Task: estimate the r2SCAN result for interstitial Cu in rhombohedral LaAlO3 (R-3c).
Answer: net atomic charge of Cu from Bader analysis, defect charge state +3 1.14 e, net atomic charge of Cu from Bader analysis, defect charge state +2 1.01 e, net atomic charge of Cu from Bader analysis, defect charge state +1 0.68 e and net atomic charge of Cu from Bader analysis, defect charge state 0 0.63 e